Computed values

When a two-dimensional structure of orthorhombic GaTeCl (space group Pnnm) (2-layer slab) is calculated with LDA, the electron affinity (EA) is 4.36 eV.
We ran PBE on the (11-20) trigonal InGa3P4 surface (space group P3m1) (slab thickness = 7.9 Å) and found that its electron affinity (EA) is 3.77 eV.
We ran PBEsol on the (11-20) rhombohedral SnGeSeTe surface (space group R3m) (slab thickness = 4.2 Å) and found that its electron affinity (EA) is 3.93 eV.
We ran HSE06@PBE on a sheet of ZrSSe (space group P3m1) (4 layers) (remark: doubtful) and found that its electron affinity (EA) is 4.80 eV.